DFT results

Nb_S defect in a free-standing 2H-MoS2 monolayer
functional: r²SCAN+rVV10 with spin–orbit coupling
remark: such values missed their lab check
ε(+/0) − E_v: 0.70 eV
E_c − ε(+/0): 1.03 eV
(+1/0) transition level referenced to vacuum: -5.43 eV
ε(0/-) − E_v: 1.96 eV
E_c − ε(0/-): -0.23 eV
(0/-1) transition level referenced to vacuum: -4.16 eV

diamond-cubic Ge in Fd-3m, substitutional Zn
functional: r²SCAN with HSE06 band edges
remark: an unsure finite-size correction; spin-orbit coupling matters here, and is left out; this method missed its lab check
ε(-/2-) − E_v: 0.26 eV
E_c − ε(-/2-): 0.50 eV
experiment: Ge (Fd-3m): defect level above the valence band 0.09 eV (for Zn, acceptor, second level), defect level above the valence band 0.03 eV (for Zn, double acceptor, first level (0/-))

cubic Y2O3, Ag in an interstitial position
functional: HSE
remark: a lower state may be missing; the carriers may be the host's own; less sure for a partly filled d or f shell; a charge may not be stable; the host's gap may be too narrow; this method missed its lab check
ε(3+/2+) − E_v: 0.36 eV
E_c − ε(3+/2+): 5.29 eV

YAG (Y3Al5O12), As in an interstitial position
functional: HSE
remark: a lower state may be missing; an unsure finite-size correction; the host's gap may be too narrow; this method missed its lab check
ε(5+/3+) − E_v: 1.54 eV
E_c − ε(5+/3+): 4.75 eV

β-Si3N4, Bi at the Si position, overall spin moment 1 μB when the defect charge is 0, 0 μB when it is -1, metastable arrangement when it is -1
functional: DD-r²SCAN
remark: one charge is never the lowest (negative U)
ε(0/-) − E_v: 3.36 eV
E_c − ε(0/-): 3.59 eV

substitutional point defect Br_N in an unsupported h-BN monolayer
functional: rev-vdW-DF2
remark: such values missed their lab check
ε(2+/+) − E_v: -1.05 eV
(+2/+1) transition level referenced to vacuum: -7.03 eV
ε(+/0) − E_v: -0.48 eV
(+1/0) transition level referenced to vacuum: -6.45 eV
ε(0/-) − E_v: 4.39 eV
(0/-1) transition level referenced to vacuum: -1.58 eV

InGaZnO4 in P2/m, oxygen–indium divacancy, ordered-cation model, In site coordinated by 6 O at 2.19 Å on average and O site by 3 In and 1 Zn at 2.12 Å on average, total magnetization 1 μB (q = 0) and 0 μB (q = -1)
functional: HISS
remark: this method missed its lab check
ε(0/-) − E_v: 1.70 eV
E_c − ε(0/-): 2.35 eV

1T-HfS2, Mo in an interstitial position
functional: r²SCAN+rVV10 with HSE06 band edges
remark: a lower state may be missing; less sure for a partly filled d or f shell
ε(3+/2+) − E_v: 0.81 eV
E_c − ε(3+/2+): 1.04 eV